Simulation summary

According to r2SCAN+rVV10, initially bare Si0.5Ge0.5(100), with buckled dimers (p(2×2)), after adsorbing 3.3 HCl per nm² (periodic surface cell, 1.23 nm² in area) (remark: from a provisional projection; one random arrangement of the alloy) has a pre-modification mean ICOHP of intact back-bonds to Ge and Si at surface Si sites that receive 1 added Cl of -5.56 eV and a mean ICOHP of the retained back-bonds between surface Si bound to 1 newly introduced Cl and its Ge and Si neighbours, following modification of -5.29 eV.